DD-RSH-CAM run on Cs3RbCu2P2 (Pm), -3.6% equibiaxial strain in (100), other strain components zero finished: computed energy gap = 1.91 eV
GGA-PBEsol run on Zr2GaN (R-3m) finished: E_f = -1.25 eV per atom
GGA-PBEsol run on Zn2LaAs2 (P-3m1) finished: mean density of states in a window of roughly ±0.2 eV centred on E_F = 0.367 states/eV per atom, VRH shear modulus G = 30.32 GPa, aggregate Young's modulus Y (VRH) = 80.35 GPa, elastic modulus C11 = 117.0 GPa, elastic modulus C12 = 46.01 GPa, elastic modulus C13 = 62.06 GPa
r²SCAN+D3(BJ) run on SeOF2 (Pca21), at 8 GPa finished: computed energy gap = 3.90 eV